Simulation summary

BaS (11-20) surface (space group P6_3/mmc), film 10.9 angstroms in thickness by MACE-MPA-0 (machine-learned potential) => E_surf 0.58 J m⁻²
hcp Re (11-20) surface, film 9.7 angstroms in thickness by DFT (r2SCAN) (remark: doubtful: it includes the strain energy of another functional's geometry) => E_surf 3.20 J m⁻²
NbTaC2 (space group P4/mmm) by PET-MAD-S 1.6 (machine-learned potential) => V/N 11.2 Å3/atom
CuInO2 (space group P6_3/mmc), Sn_In, doped with 25% tin and biaxially strained by -3.6% in the (0001) plane by DFT-PBEsol => cell parameter a 3.181 Å, lattice parameter c 11.94 Å, ⟨d⟩ from the doped site to its 6 NNs 2.207 Å, relative change in mean atomic volume 1.182 %
LaI3 (space group R-3) by PBE+D3(BJ) => static ε_r 7.4
CsRbPdHgI6 (space group I-4m2) by DFT-PBE (remark: doubtful) => hole effective mass (harmonic mean over directions) 1.263 mₑ
Sc2CN (space group P4/mmm) by DFT-PBEsol => V/N 11.8 Å3/atom
SnSi3O8 (space group C2), In substituting for Si (site 2 of 2), 1 in 6 by DFT-PBEsol => substitutional energy 7.17 eV